{"compound": "CsRbIr2Ta2O12", "space_group": "Imm2", "system": "(010) surface plane", "method": "DFT (r2SCAN)", "surface formation energy [J/m²]": 0.88}
{"compound": "NdCrB4", "space_group": "Cmmm", "method": "DFT (r2SCAN)", "remark": "metallic, and in good metals electrons carry most of the heat", "average sound velocity v_m [km/s]": 5.97, "maximum speed of sound in any direction [km/s]": 8.67, "slowest speed of sound in any crystal direction [km/s]": 4.90, "acoustic impedance Z (polycrystal) [MRayl]": 52.6, "minimum lattice thermal conductivity at 300 K (Cahill model) [W/m·K]": 1.58}
{"compound": "ThNb2WO10", "space_group": "Cmm2", "method": "r2SCAN+rVV10", "formation enthalpy [eV per atom]": -3.00}
{"compound": "NiPtO3 (nickel platinum oxide)", "space_group": "R3c", "system": "temperature: 300", "method": "Boltzmann equation in the hybrid HSE06", "average phonon broadening relative to mode frequency at 300 K from the BTE with the HSE06 hybrid functional [%]": 0.73, "coherence fraction κ_C/κ_L at 300 K (HSE06, BTE) [%]": 0.49}
{"compound": "LuScSbAs", "space_group": "R3m", "method": "r2SCAN+rVV10", "net magnetic moment μ [Bohr magnetons per atom]": 0.00}
{"compound": "LuScNi4B4C2", "space_group": "P4/mmm", "system": "(113) surface, no spin", "method": "DFT (r2SCAN)", "surface formation energy [J/m²]": 2.00}
{"compound": "YOI", "space_group": "P4/nmm", "method": "r2SCAN+rVV10", "incompressibility [GPa]": 37}
{"compound": "NaBiFeTaO6", "space_group": "R3", "method": "r2SCAN+U", "lowest optical phonon frequency at Γ [cm^-1]": 98}
{"compound": "LaCu3O4", "space_group": "Pm-3n", "method": "r2SCAN, for the best-conducting or the mean polarisation", "remark": "above a zero of ε1 at 0.64 eV that is too damped to count", "E_pl of the lowest plasmon mode (best-conducting or average polarization) [eV]": 23.58}
{"compound": "Al4As2S3", "space_group": "C2", "method": "DFT (r2SCAN)", "incompressibility [GPa]": 51}
{"compound": "CaMgCd2O4", "space_group": "Pmn21", "method": "DFT (r2SCAN)", "cell volume per atom [Å3/atom]": 15.2}
{"compound": "Be5Si3 (beryllium silicide)", "space_group": "P63/mmc", "method": "DFT-PBEsol", "formation enthalpy [eV per atom]": 0.33}
{"compound": "B2 TbAl", "method": "DFT (r2SCAN)", "ω_log (r2SCAN) [meV]": 10.9, "λ⟨ω²⟩ (r2SCAN) [meV²]": 73}
{"compound": "Ti-Re-Os compound Ti2ReOs", "space_group": "Fm-3m", "method": "DFT-PBEsol", "cell volume per atom [Å3/atom]": 14.5}
{"compound": "MgFeV4O12", "space_group": "C2/c", "method": "r2SCAN+U", "remark": "the magnetic order is undecided", "net magnetic moment μ [Bohr magnetons per atom]": 0.00}
{"compound": "Zn3MnO4 (zinc manganese oxide)", "space_group": "Pmn21", "method": "r2SCAN+U", "density [g/cc]": 5.35, "energy relative to competing phases [meV per atom]": 12}